A surface O atom (bonded to H and Si, and to In of the adsorbate; donating an H bond to O; 0.1 Å below the adsorbate-free surface's top heavy atom) beside intact adsorbed InBr3 on (101) surface of α-cristobalite SiO$_2$ with a single-silanol density of 4.9 nm⁻² (areal coverage of 0.61 per square nanometer) was studied in r²SCAN on r²SCAN+rVV10 geometries, where its Bader charge on O in the ground state equals -1.48 e and its Bader charge on O in the core-hole state, including the charge of the hole equals -0.91 e.